Computed values

With ωB97M-V/C-PCM//B3LYP-D4, we obtain for the aqueous cleavage of the Si-H bond of Si-H at a corner of a ten-atom cage cut from silicon and capped with H, as on a (111) face (a cluster model of silicon) by HF (3 further explicit waters, etchant at 1 mol/L, direct path with no adduct) (remark: this method missed its lab check) a Gibbs energy change ΔG for forming the prereaction complex from the separated reactants at 25 °C of 37.8 kJ/mol, an activation free energy ΔG‡ for Si–H scission with Si–F bond formation and 3 H transfers at 25 °C (referenced to infinitely separated reactants) of 135.3 kJ/mol and a Gibbs free energy of the product complex relative to the separated reactants at 25 °C of -15.4 kJ/mol.
With ωB97M-V/C-PCM//B3LYP-D4, we obtain for hydrolytic cleavage of the silicon–nitrogen bond of the SiCN model compound Si(CH3)(NH2)2-NHSiH3 by H2O in an aqueous medium (associative mechanism, in pure water, 3 extra water molecules treated explicitly) (remark: this method missed its lab check) a Gibbs energy change ΔG for forming the prereaction complex from the separated reactants at 25 °C of 19.0 kJ/mol, a first transition-state free energy referenced to the reactants at infinite separation (silicon–oxygen bond formation, 25 °C) of 81.4 kJ/mol, a ΔG(INT1, adduct) at 25 °C relative to separated reactants of 3.8 kJ/mol, a Gibbs free energy of the second transition state (H transfer) relative to the separated reactants at 25 °C of 58.4 kJ/mol, a relative free energy at 25 °C of the adduct formed as the second intermediate, with the sum of the isolated reactants set to zero of 37.6 kJ/mol and a free energy of adduct intermediate IM3 with respect to the isolated reactants at 25 °C of 33.8 kJ/mol.
With ωB97M-V/SMD//B3LYP-D4, we obtain for the aqueous cleavage of the Si-O bond of Si(OH)3-OZr(OH)3 (a cluster model of a silicate of Zr) by HF (3 further explicit waters, etchant at 1 mol/L, associative path) (remark: this method missed its lab check; includes the metal's uptake of water; the metal may hold too few waters; forms with a further bridge, which can be much lower, were left out) a Gibbs energy change ΔG for forming the prereaction complex from the separated reactants at 25 °C of -55.0 kJ/mol, a Gibbs free energy difference ΔG at 25 °C of transition state 1 (Si-F formation accompanied by H transfer) with respect to the sum of the isolated reactants of 9.8 kJ/mol, a Gibbs free energy change for forming the intermediate adduct from the separated reactants at 25 °C of -33.1 kJ/mol, a ΔG of TS2 vs. separated reactants (Si–O cleavage, 25 °C) of -12.0 kJ/mol and a Gibbs free energy of the product complex relative to the separated reactants at 25 °C of -30.3 kJ/mol.
Calculations on the aqueous cleavage of the Si-O bond of Si(CH3)(OH)2-OSiH3 (a cluster model of a low-k organosilicate) by HF with HCl (3 further explicit waters, etchant at 1 mol/L, its parts already together, associative path) with LC-ωPBE-D3(BJ)/SMD//B3LYP-D4 (remark: this method missed its lab check) yield a Gibbs energy change ΔG for forming the prereaction complex from the separated reactants at 25 °C of 14.3 kJ/mol, a first transition-state Gibbs energy referenced to infinitely separated reactants (silicon–fluorine bond formation and 2 hydrogen transfers, 25 °C) of 63.7 kJ/mol, a ΔG(INT1, adduct) at 25 °C relative to separated reactants of 32.6 kJ/mol, a Gibbs free energy of the second transition state (H transfer) relative to the separated reactants at 25 °C of 57.7 kJ/mol, a relative free energy at 25 °C of the adduct formed as the second intermediate, with the sum of the isolated reactants set to zero of 48.2 kJ/mol and a G_rel of the 3rd TS (Si–O bond scission with H transfer, T = 25 °C, zero at isolated reactants) of 57.8 kJ/mol.
With ωB97M-V/SMD//B3LYP-D4, we obtain for the aqueous cleavage of the Si-O bond of Si(OSiH3)2(OH)-OSiH3 (a cluster model of SiO2) by water (helped by NH4⁺) (3 further explicit waters, etchant at 1 mol/L, associative path) (remark: this method missed its lab check) a Gibbs energy change ΔG for forming the prereaction complex from the separated reactants at 25 °C of 25.2 kJ/mol, a ΔG(INT1, adduct) at 25 °C relative to separated reactants of 87.9 kJ/mol, a relative free energy at 25 °C of the adduct formed as the second intermediate, with the sum of the isolated reactants set to zero of 78.6 kJ/mol and a Gibbs free energy of the product complex relative to the separated reactants at 25 °C of 35.0 kJ/mol.
With r2SCAN-D4/SMD//B3LYP-D4, we obtain for F⁻-mediated splitting of Si(OH)3-SnH3 (SiGeSn model cluster) at its Si–Sn bond under aqueous conditions (3 additional explicit water molecules, 1 M etchant, associative mechanism) (remark: this method missed its lab check) a Gibbs energy change ΔG for forming the prereaction complex from the separated reactants at 25 °C of 5.7 kJ/mol, a first transition-state free energy referenced to the reactants at infinite separation (silicon–fluorine bond formation, 25 °C) of 29.7 kJ/mol, a ΔG(INT1, adduct) at 25 °C relative to separated reactants of 10.8 kJ/mol, a G(INT2) − G(separated reactants) at 25 °C (bond broken, new group on the center) of -51.2 kJ/mol, a Gibbs free energy of TS3 (H transfer) relative to the separated reactants at 25 °C of -15.5 kJ/mol and a Gibbs free energy of the product complex relative to the separated reactants at 25 °C of -65.7 kJ/mol.
With ωB97M-V/C-PCM//B3LYP-D4, we obtain for Si–N bond scission by aqueous HF/CH3COOH in the SiN_x model cluster Si(OH)3-NHSiH3 (with 3 extra water molecules treated explicitly, 1 mol L⁻¹ preassembled etchant, via an associative pathway) (remark: this method missed its lab check) a Gibbs energy change ΔG for forming the prereaction complex from the separated reactants at 25 °C of 29.5 kJ/mol, a first transition-state free energy referenced to the reactants at infinite separation (silicon–fluorine bond formation, 25 °C) of 37.7 kJ/mol, a Gibbs free energy change for forming the intermediate adduct from the separated reactants at 25 °C of -8.8 kJ/mol, a ΔG of TS2 vs. separated reactants (Si–N cleavage, 25 °C) of 3.5 kJ/mol and a Gibbs free energy of the product complex relative to the separated reactants at 25 °C of -37.9 kJ/mol.
Calculations on the aqueous cleavage of the Si-O bond of Si(OH)3-OB(OH)3⁻ (a cluster model of borosilicate glass) by F⁻ (3 further explicit waters, etchant at 1 mol/L, associative path) with r2SCAN-D4/SMD//B3LYP-D4 (remark: this method missed its lab check; continuum solvation is poor at so high a charge) yield a Gibbs energy change ΔG for forming the prereaction complex from the separated reactants at 25 °C of 9.6 kJ/mol, a first transition-state free energy referenced to the reactants at infinite separation (silicon–fluorine bond formation, 25 °C) of 53.8 kJ/mol, a ΔG(INT1, adduct) at 25 °C relative to separated reactants of 48.4 kJ/mol, a relative free energy at 25 °C of the adduct formed as the second intermediate, with the sum of the isolated reactants set to zero of 62.7 kJ/mol, a ΔG‡ for Si-O bond cleavage via TS3 measured from the separated reactants at 25 °C of 69.1 kJ/mol and a Gibbs free energy of the product complex relative to the separated reactants at 25 °C of 28.0 kJ/mol.
With r2SCAN-D4/SMD//B3LYP-D4, we obtain for attack by OH⁻(aq) on the SiON model cluster SiF3-OSi(NH2)3 with rupture of the Si–O bond (3 additional explicit water molecules, 1 M etchant, associative mechanism) (remark: this method missed its lab check) a Gibbs energy change ΔG for forming the prereaction complex from the separated reactants at 25 °C of 28.6 kJ/mol, a ΔG(INT1, adduct) at 25 °C relative to separated reactants of 4.5 kJ/mol, a relative free energy at 25 °C of the adduct formed as the second intermediate, with the sum of the isolated reactants set to zero of -69.3 kJ/mol, a free energy of adduct intermediate IM3 with respect to the isolated reactants at 25 °C of -33.9 kJ/mol, a G_rel of the 4th intermediate (adduct, 25 °C, separated reactants as reference) of -43.4 kJ/mol and a ΔG of TS5 (Si–O cleavage) vs. separated reactants at 25 °C of -15.8 kJ/mol.
Calculations on the aqueous cleavage of the Si-F bond of Si(SiH3)3-F (a cluster model of silicon after a halogen's etch) by water (3 further explicit waters, in pure water, associative path) with r2SCAN-D4/SMD//B3LYP-D4 (remark: this method missed its lab check) yield a Gibbs energy change ΔG for forming the prereaction complex from the separated reactants at 25 °C of 18.2 kJ/mol, a Gibbs free energy change for forming the intermediate adduct from the separated reactants at 25 °C of 64.2 kJ/mol, a G(TS2) − ΣG(isolated reactants) for Si–F bond breaking with 2 H transfers at 25 °C of 66.7 kJ/mol and a Gibbs free energy of the product complex relative to the separated reactants at 25 °C of 20.3 kJ/mol.
Calculations on Al–N bond cleavage in Al(OH)2(H2O)-NHAl(OH)2(H2O) (AlN cluster model) by HF2⁻ and NH4⁺ in aqueous solution (route starting with metal binding of the new group, in 1 M pre-associated etchant with 3 extra explicit solvent waters) with PBE0-D3(BJ)/SMD//B3LYP-D4 (remark: this method missed its lab check; includes the metal's uptake of water; the metal may hold too few waters; forms with a further bridge, which can be much lower, were left out) yield a Gibbs energy change ΔG for forming the prereaction complex from the separated reactants at 25 °C of -9.3 kJ/mol, a Gibbs free energy difference ΔG at 25 °C of transition state 1 (Al-F formation accompanied by H transfer) with respect to the sum of the isolated reactants of 9.6 kJ/mol, a free-energy difference at 25 °C (first intermediate, with the bond intact and a non-water entering group attached to the metal, minus separated reactants) of -38.4 kJ/mol, a ΔG of TS2 vs. separated reactants (Al–F formation, 25 °C) of -5.1 kJ/mol, a Gibbs energy of the 2nd intermediate with respect to the infinitely separated reactants at 25 °C (bond retained, new group other than water coordinated to the metal) of -54.7 kJ/mol and a ΔG‡ for Al-N bond cleavage via TS3 measured from the separated reactants at 25 °C of -14.9 kJ/mol.
Calculations on the Si wet-etch reaction in which two HF molecules cleave the Si-Si bond of the model cluster Si(OH)3-SiH3 in water (with 3 extra water molecules treated explicitly, 1 mol L⁻¹ preassembled etchant, via an associative pathway) with ωB97M-V/C-PCM//B3LYP-D4 (remark: this method missed its lab check) yield a Gibbs energy change ΔG for forming the prereaction complex from the separated reactants at 25 °C of 30.4 kJ/mol, a first transition-state free energy referenced to the reactants at infinite separation (silicon–fluorine bond formation, 25 °C) of 65.7 kJ/mol, a Gibbs free energy change for forming the intermediate adduct from the separated reactants at 25 °C of 35.6 kJ/mol, a ΔG(TS2) vs. separated reactants (Si-Si breaks, H transfer, 25 °C) of 90.0 kJ/mol and a Gibbs free energy of the product complex relative to the separated reactants at 25 °C of -113.2 kJ/mol.
With ωB97M-V/C-PCM//B3LYP-D4, we obtain for HF-mediated Si–N bond cleavage in the Si(NH2)2F-NHSiH3 cluster model of SiN_x in water (4 additional explicit water molecules, 1 M etchant, associative mechanism) (remark: this method missed its lab check) a Gibbs energy change ΔG for forming the prereaction complex from the separated reactants at 25 °C of 20.7 kJ/mol, a first transition-state free energy referenced to the reactants at infinite separation (silicon–fluorine bond formation, 25 °C) of 31.6 kJ/mol, a ΔG(INT1, adduct) at 25 °C relative to separated reactants of -41.7 kJ/mol, a ΔG of TS2 vs. separated reactants (Si–O formation, 25 °C) of 15.4 kJ/mol, a relative free energy at 25 °C of the adduct formed as the second intermediate, with the sum of the isolated reactants set to zero of 5.8 kJ/mol and a free energy of the third transition state (2 hydrogen transfers) relative to the isolated reactants at 25 °C of 20.2 kJ/mol.
Calculations on the hydrolytic cleavage by liquid water of the Si–O bond in Si(NHSiH3)2(OH)-OSiH3 (a molecular model of SiO_xN_y) (associative mechanism, in pure water, 3 extra water molecules treated explicitly) with PBE0-D3(BJ)/SMD//B3LYP-D4 (remark: this method missed its lab check) yield a Gibbs energy change ΔG for forming the prereaction complex from the separated reactants at 25 °C of 12.0 kJ/mol, a Gibbs free energy change for forming the intermediate adduct from the separated reactants at 25 °C of 79.8 kJ/mol and a Gibbs free energy of the product complex relative to the separated reactants at 25 °C of 24.2 kJ/mol.
Calculations on Si–Si bond rupture in aqueous medium with HF2⁻ as the etching species (silicon represented by the cluster Si(OH)3–SiH2OH) (3 additional explicit water molecules, 1 M etchant, associative mechanism) with ωB97M-V/C-PCM//B3LYP-D4 (remark: this method missed its lab check) yield a Gibbs energy change ΔG for forming the prereaction complex from the separated reactants at 25 °C of 2.3 kJ/mol, a Gibbs free energy difference ΔG at 25 °C of transition state 1 (Si-F formation accompanied by H transfer) with respect to the sum of the isolated reactants of 37.7 kJ/mol, a ΔG(INT1, adduct) at 25 °C relative to separated reactants of 23.6 kJ/mol, a G(TS2) − G(separated reactants) for the Si–Si bond-breaking step at 25 °C of 56.5 kJ/mol, a G(INT2) − G(separated reactants) at 25 °C (bond broken, new group on the center) of 28.8 kJ/mol and a free energy of the third transition state (2 hydrogen transfers) relative to the isolated reactants at 25 °C of 38.5 kJ/mol.
Calculations on the aqueous cleavage of the Al-O bond of [Al(OH)3-OSi(OH)3]⁻ (a cluster model of a silicate of Al) by HF with H3O⁺ (3 further explicit waters, etchant at 1 mol/L, its parts already together, a path on which the metal first binds the new group) with LC-ωPBE-D3(BJ)/SMD//B3LYP-D4 (remark: this method missed its lab check; includes the metal's uptake of water; the metal may hold too few waters; forms with a further bridge, which can be much lower, were left out) yield a Gibbs energy change ΔG for forming the prereaction complex from the separated reactants at 25 °C of -41.5 kJ/mol, a first transition-state free energy referenced to the reactants at infinite separation (aluminum–fluorine bond formation, 25 °C) of -10.9 kJ/mol, a free-energy difference at 25 °C (first intermediate, with the bond intact and a non-water entering group attached to the metal, minus separated reactants) of -74.4 kJ/mol, a Gibbs energy of the 2nd intermediate with respect to the infinitely separated reactants at 25 °C (bond retained, new group other than water coordinated to the metal) of -44.2 kJ/mol, a ΔG‡ for Al-O bond cleavage via TS3 measured from the separated reactants at 25 °C of -28.4 kJ/mol and a Gibbs free energy of the product complex relative to the separated reactants at 25 °C of -57.6 kJ/mol.
With ωB97M-V/SMD//B3LYP-D4, we obtain for the aqueous cleavage of the Si-O bond of Si(OSi(OH)3)F2-OSi(OH)3 (a cluster model of SiO2) by HF (3 additional explicit water molecules, 1 M etchant, associative mechanism) (remark: this method missed its lab check) a Gibbs energy change ΔG for forming the prereaction complex from the separated reactants at 25 °C of 14.5 kJ/mol, a Gibbs free energy difference ΔG at 25 °C of transition state 1 (Si-F formation accompanied by H transfer) with respect to the sum of the isolated reactants of 36.1 kJ/mol, a ΔG(INT1, adduct) at 25 °C relative to separated reactants of 9.7 kJ/mol, a relative free energy at 25 °C of the adduct formed as the second intermediate, with the sum of the isolated reactants set to zero of 23.7 kJ/mol, a ΔG‡ for Si-O bond cleavage via TS3 measured from the separated reactants at 25 °C of 28.5 kJ/mol and a Gibbs free energy of the product complex relative to the separated reactants at 25 °C of 22.5 kJ/mol.
With ωB97M-V/SMD//B3LYP-D4, we obtain for the HF-aided reaction of Si(NH2)2(OH)-NHSiH3 (SiN cluster model) with liquid water to break the Si-N bond (3 additional explicit water molecules, 1 M etchant, associative mechanism) (remark: this method missed its lab check) a Gibbs energy change ΔG for forming the prereaction complex from the separated reactants at 25 °C of 0.6 kJ/mol, a first transition-state free energy referenced to the reactants at infinite separation (silicon–oxygen bond formation, 25 °C) of 17.5 kJ/mol, a ΔG(INT1, adduct) at 25 °C relative to separated reactants of 2.5 kJ/mol, a relative free energy at 25 °C of the adduct formed as the second intermediate, with the sum of the isolated reactants set to zero of -6.9 kJ/mol, a free energy of the third transition state (2 hydrogen transfers) relative to the isolated reactants at 25 °C of 20.5 kJ/mol and a free energy of adduct intermediate IM3 with respect to the isolated reactants at 25 °C of -31.4 kJ/mol.
Calculations on the aqueous silicon nitride etch step in which water breaks the Si-N bond of the model cluster Si(NHSiH3)2(OH)-NHSiH3 with the help of ethylene diamine (3 additional explicit water molecules, 1 M etchant, associative mechanism) with ωB97M-V/C-PCM//B3LYP-D4 (remark: this method missed its lab check) yield a Gibbs energy change ΔG for forming the prereaction complex from the separated reactants at 25 °C of 15.2 kJ/mol, a first transition-state free energy referenced to the reactants at infinite separation (silicon–oxygen bond formation, 25 °C) of 62.8 kJ/mol, a ΔG(INT1, adduct) at 25 °C relative to separated reactants of 59.1 kJ/mol, a relative free energy at 25 °C of the adduct formed as the second intermediate, with the sum of the isolated reactants set to zero of 45.4 kJ/mol, a Gibbs free energy of TS3 (H transfer) relative to the separated reactants at 25 °C of 67.8 kJ/mol and a free energy of adduct intermediate IM3 with respect to the isolated reactants at 25 °C of 26.4 kJ/mol.
With PBE0-D3(BJ)/SMD//B3LYP-D4, we obtain for the wet-etch step in which aqueous F⁻ together with NH4⁺ breaks the Si-O bond of SiF3-OSi(OH)3 (cluster model for SiO2) (with 3 extra water molecules treated explicitly, 1 mol L⁻¹ preassembled etchant, via an associative pathway) (remark: this method missed its lab check) a Gibbs energy change ΔG for forming the prereaction complex from the separated reactants at 25 °C of 5.1 kJ/mol, a first transition-state free energy referenced to the reactants at infinite separation (silicon–fluorine bond formation, 25 °C) of 13.5 kJ/mol, a ΔG(INT1, adduct) at 25 °C relative to separated reactants of -35.5 kJ/mol, a ΔG of TS2 vs. separated reactants (Si–O formation, 25 °C) of -7.9 kJ/mol, a relative free energy at 25 °C of the adduct formed as the second intermediate, with the sum of the isolated reactants set to zero of -22.3 kJ/mol and a free energy of adduct intermediate IM3 with respect to the isolated reactants at 25 °C of 7.0 kJ/mol.
Calculations on the aqueous cleavage of the Si-N bond of Si(NHSiH3)3-NH2 (a cluster model of silicon nitride) by HO2⁻ (keeping its O-O bond) (3 further explicit waters, etchant at 1 mol/L, associative path) with ωB97M-V/SMD//B3LYP-D4 (remark: this method missed its lab check) yield a Gibbs energy change ΔG for forming the prereaction complex from the separated reactants at 25 °C of 9.3 kJ/mol, a first transition-state free energy referenced to the reactants at infinite separation (silicon–oxygen bond formation, 25 °C) of 51.0 kJ/mol, a ΔG(INT1, adduct) at 25 °C relative to separated reactants of 32.0 kJ/mol, a Gibbs free energy of the second transition state (H transfer) relative to the separated reactants at 25 °C of 50.9 kJ/mol, a relative free energy at 25 °C of the adduct formed as the second intermediate, with the sum of the isolated reactants set to zero of 10.7 kJ/mol and a G_rel of the 3rd TS (Si-O bond-forming step, T = 25 °C, zero at separated reactants) of 49.2 kJ/mol.
With ωB97M-V/SMD//B3LYP-D4, we obtain for the aqueous cleavage of the Si-O bond of SiF3-OB(OH)3⁻ (a cluster model of borosilicate glass) by F⁻ (3 additional explicit water molecules, 1 M etchant, associative mechanism) (remark: this method missed its lab check; continuum solvation is poor at so high a charge) a Gibbs energy change ΔG for forming the prereaction complex from the separated reactants at 25 °C of 37.7 kJ/mol, a first transition-state free energy referenced to the reactants at infinite separation (silicon–fluorine bond formation, 25 °C) of 42.5 kJ/mol, a ΔG(INT1, adduct) at 25 °C relative to separated reactants of -2.5 kJ/mol, a ΔG of TS2 vs. separated reactants (Si–O formation, 25 °C) of 28.1 kJ/mol, a relative free energy at 25 °C of the adduct formed as the second intermediate, with the sum of the isolated reactants set to zero of 11.4 kJ/mol and a free energy of the third transition state (2 hydrogen transfers) relative to the isolated reactants at 25 °C of 47.0 kJ/mol.
Calculations on the aqueous oxidation of the Si-Si bond of Si(GeH3)(SiH3)(OH)-SiH3 (a cluster model of SiGe) by peracetic acid (explicit solvation by 3 extra waters, 1 molar etchant, oxidation in more than one elementary step) with LC-ωPBE-D3(BJ)/SMD//B3LYP-D4 (remark: this method missed its lab check) yield a Gibbs energy change ΔG for forming the prereaction complex from the separated reactants at 25 °C of 22.1 kJ/mol, a first transition-state Gibbs energy referenced to infinitely separated reactants (silicon–oxygen bond formation and 2 hydrogen transfers, 25 °C) of 84.6 kJ/mol, a ΔG(INT1, adduct) at 25 °C relative to separated reactants of 81.7 kJ/mol, a Gibbs free energy of the second transition state (H transfer) relative to the separated reactants at 25 °C of 84.6 kJ/mol, a relative free energy at 25 °C of the adduct formed as the second intermediate, with the sum of the isolated reactants set to zero of 81.8 kJ/mol and a Gibbs energy of the third transition state relative to the separated reactants (Si-O forms, Si-Si breaks, O-O breaks and 3 H transfers, 25 °C) of 112.3 kJ/mol.
Calculations on the Si-Ge oxidation reaction of SiH(SiH3)2-GeH3 (a molecular model of SiGe) with aqueous peroxyacetic acid (etchant conc. 1 M, single-step oxidation, 3 added explicit H₂O) with LC-ωPBE-D3(BJ)/SMD//B3LYP-D4 (remark: this method missed its lab check) yield a Gibbs energy change ΔG for forming the prereaction complex from the separated reactants at 25 °C of 20.2 kJ/mol, a Gibbs energy of the transition state relative to the separated reactants (Si-O forms, Ge-O forms, Si-Ge breaks, O-O breaks and 2 H transfers, 25 °C) of 145.7 kJ/mol and a Gibbs free energy of the product complex relative to the separated reactants at 25 °C of -386.2 kJ/mol.